Computed values

1. Si(100)-(2×1), with one OH and one H on each dimer, and every OH on the same side of the row, band of the O-H stretch of OH bonded to Si (one mode per cell) at the reacting site after the step O-H* + HfCl4 → O-HfCl3* + HCl, 1.2 nm² cell: r²SCAN+rVV10 (remark: the product may have lower forms) mean length of the stretching bonds 0.963 Å, Cartesian force constant between the bond's two atoms (along the bond) 49.3 eV/Å²